Computed values

When InWO2 [R-3m] is calculated with r2SCAN meta-GGA, the magnetization M is 0.0 Bohr magnetons per atom.
We ran the study of doping limits (r²SCAN+rVV10, against HSE06's band edges) on trigonal Al2CS [P-3m1] and found that its p-type Fermi-level pinning energy above the valence-band maximum is 0.62 eV and its n-type pinning energy below the CBM is 0.31 eV.
We ran r²SCAN+rVV10 on tetragonal In2SnTe [I-42d] and found that its volume per atom is 36 Å³/atom.
We ran r2SCAN meta-GGA on cubic Rb3U4O12 [Im-3m] and found that its density is 7.38 g/cm3, its energy above the lowest-energy combination of other phases is 30 meV per atom, its E_coh is 6.24 eV/atom and its N(E_F) is 0.94 per eV per atom.
We ran r²SCAN+rVV10 on orthorhombic Y2GaTe [Cmcm] and found that its magnetization M is 0.0 Bohr magnetons per atom.
We ran r2SCAN meta-GGA on the monoclinic La4Ge5Si2(001) surface [P2/m] and found that its workfunction is 3.3 eV.
When the (103) surface of Bi12In3WO28 [P1] is calculated with r2SCAN meta-GGA, the E_surf is 0.6 J m⁻².
We ran r2SCAN meta-GGA on the cubic Nb11W5(210) surface [Pm-3m] and found that its E_surf is 2.8 J m⁻².